Calculated properties

Crystal	Space group	System	Theory	Remark	Result
Cd₄Zn₂SeS₃Te₂	Cm, #8	-	GGA-PBEsol	-	calculated energy band gap 0.00 eV
NaIn₂GaI₄	P2/m, #10	neutral sodium-on-gallium antisite defect (Na_Ga), 32-atom host supercell, chemical potentials taken from the elemental phases	HSE06 hybrid DFT	doubtful: it includes the strain energy of another functional's geometry	E_f -2.06 eV
ScBiS₂	P1, #1	neutral hydrogen interstitial (Hᵢ), 32-site supercell	r2SCAN meta-GGA	doubtful: a reported test of magnetic order or of stability may not show what is said of it	maximum displacement of a host atom from its unrelaxed position 2.230 Å
Ag₂InBSe₄	I-4, #82	titanium substitutional on indium (Ti_In), substituted fraction x = 1/4	PET-OMat-S (machine-learned potential)	-	substitution energy -0.61 eV
Sc₄IrCu₂Zn (10-10) surface	R-3m, #166	4.0-Å-thick slab	GGA-PBEsol	-	surface energy 1.62 J/m^2
Zr2PtGe2	C2/m	-	GGA-PBEsol	-	density of states within about 0.4 eV of the Fermi energy 0.478 states/eV per atom; Voigt–Reuss–Hill shear modulus 67.47 GPa; E_Hill 177.3 GPa; ν (Hill average) 0.314; polycrystalline longitudinal elastic wave velocity v_l 5.043 km/s; transverse sound velocity v_t of the polycrystalline aggregate 2.627 km/s
UO2F2	R-3m	sheet, 4 layers	HISS+SOC	-	ionization potential 11.00 eV
SrMg4	I4/m	(110) surface, 10.2 Å film	r2SCAN meta-GGA	-	density of states within about 0.2 eV of the Fermi energy 0.724 states/eV per atom
Ag3Cu4	R3	neutral Cu vacancy (site 1 of 2), 28-atom cell	HSE06 hybrid DFT	-	density of states within about 0.4 eV of the Fermi energy 0.232 states/eV per atom
ordered MgIn₁.₅Ga₀.₅O₄	R-3m, #166	neutral magnesium-on-indium antisite defect (Mg_In), 56-site supercell	DSH	-	calculated max. energy gap near E_F 3.470 eV; cell spin magnetic moment 1 μB; max. atomic spin moment m_s 0.194 μB
Co₂PtNi₃	C2/m, #12	neutral cobalt vacancy (V_Co) (next to 6 Co and 6 Ni), 36-atom host supercell, chemical potentials taken from the elemental phases	r2SCAN meta-GGA	doubtful: it includes the strain energy of another functional's geometry	E_f 1.43 eV
Fe₂TlSnO₆	R3, #146	manganese substitutional on iron (Mn_Fe) (site 2 of 2), substituted fraction x = 1/8	HSE06 hybrid DFT	doubtful: the cells may differ in a second way, such as a distortion that only some of them made, so their differences needn't come from the stated change	cell spin magnetic moment 0.866 μB